formula; space group; functional; E_form [eV/atom]
tetragonal Ta12Os3Ru; I4/mmm, #139; PET-OMat-S (machine-learned potential); -0.27